DFT results

When trigonal HfIn2MgO6 in P-3m1 (under uniaxial strain of +2.25% in the [11-20] direction) is calculated with optB88-vdW (remark: doubtful), the reciprocal of the direction-averaged inverse hole effective mass is 1.870 m_0.
When Al2NP in P-6m2 is calculated with rev-vdW-DF2, the reciprocal of the direction-averaged inverse hole effective mass is 1.312 m_0.
When trigonal AlGaScN3 in P3m1 ([1-100]–[11-20] shear strain: +1.8%) is calculated with GLLB-SC, the reciprocal of the direction-averaged inverse hole effective mass is 0.735 m_0.
When cubic TiPbO3 in Pm-3m (at 5 gigapascals) is calculated with rev-vdW-DF2, the reciprocal of the direction-averaged inverse hole effective mass is 0.420 m_0.